crystal, case, theory, remark, lattice constant along the metal-oxygen chain axis [Å], lattice constant along the halogen-bridged axis [Å], thickness between its outer atomic planes [Å], metal dimerization (long minus short metal-metal distance across the halogen bridges) [Å]
single-layer TaOI₂ with the NbOI₂-type structure, relaxed from a polar start, r2SCAN meta-GGA, not checked against measurements; it has no polar well, 3.873, 7.481, 4.62, 1.331